Calculated properties

S-doped 3C-SiC (F-43m, 7.6×10²⁰ cm⁻³, 1.56% of Si sites substituted), ordered neutral dopants, r2SCAN lattice parameters of the pristine host, site symmetry -43m, spin-orbit coupling neglected by r2SCAN (remark: not checked against measurements; another form is close in energy, and other methods may prefer it) => energy shift of the top of the valence band on doping, with the cores of the host atoms lined up -0.032 eV, Bloch spectral weight of the VB edge 96 %, S character of the VBM 0.2 %, CBM energy of the doped crystal relative to the pristine CBM, after alignment at the host cores -0.102 eV, conduction-band-edge spectral weight after doping 97 %, S character at the bottom of the conduction band 5.6 %
one Cd atom on free-standing graphene with a divacancy whose 4 rim atoms are replaced by N and O in turn, at the transition state for passing through by r²SCAN+rVV10 => vertical distance from the sheet midplane 0.01 angstrom, Q$_B$(Cd) 1.25 e, atomic moment of cadmium by Hirshfeld analysis 0.00 μB, M$_{tot}$ 0.0 μB, minimum Cd–N separation 2.00 angstrom, minimum Cd–O separation 2.18 angstrom
fluorinated monoclinic HfO2(-111), with 18.3 F per nm², C atom (bonded to 3 H, and to Hf of the surface) of intact adsorbed AlMe3, coverage 0.76 per nm² by PBEsol ΔSCF on r²SCAN+rVV10 geometries (remark: not checked against measurements; the surface is metastable, as it has a lower form; partly dissociated, with a bond stretched by over 18%; at best metastable, as a reacted form is lower; a bond of the surface opens) => C 1s binding energy shift relative to C bonded to 3 H and Al in gas-phase trimethylaluminum 0.57 eV
one O2 molecule on free-standing monolayer 1H-MoS2 with a vacancy of one Mo and three of its S neighbours (cut from the upper face), at its physisorption minimum on the upper side by rev-vdW-DF2 on r²SCAN+rVV10 geometries (remark: the defect has reconstructed, with an atom moved to another site; the molecule can also react with the sheet) => net spin magnetisation 2 μB
gas-phase electron-impact dissociative ionization of AlBr$_3$·py to AlBr$_2$·py⁺ + a neutral Br atom, with 2 electrons outgoing, py: pyridine by CCSD(T)//ωB97X-D3(BJ) (remark: not checked against measurements) => E$_{th}$ (thermochemical, 0 K) 10.04 eV
gallium antimonide (GaSb), pair made of antisite Ga on the Sb sublattice and Te on the Sb site, charge -1, atom: Ga with 4 Ga at 2.42 to 2.43 Å, part of the defect by HSE06 ΔSCF on r²SCAN geometries (remark: such values missed their lab check, which had only other elements; one k-point can split like atoms by about 0.3 eV) => Ga 2p binding energy shift with respect to the pristine bulk -1.50 eV
orthorhombic disilicon dinitride oxide (Si$_2$N$_2$O) in Cmc2$_1$, orthorhombic, pair made of antisite N on the O sublattice and antisite O on the N sublattice, ground-state structure at each charge state q by r2SCAN (remark: not checked against measurements) => relaxation volume of the defect with charge 0 -0.4 Å3, strain derivative of the formation energy in charge state 0 under tensile biaxial strain in the (001) plane -41 meV/%, slope of defect formation energy vs. axial tensile strain, uniaxial stress in the [100] direction, q = 0 -63 meV/%
a layer of atomic F on the stepped Rh(211) surface, 5.6 F atoms/nm² by RPBE on rescaled rev-vdW-DF2 geometries (remark: the same calculation in rev-vdW-DF2 missed its lab check on pure metals) => integral adsorption energy per F atom relative to gaseous HF − ½ H$_2$, negative if exothermic 0.05 eV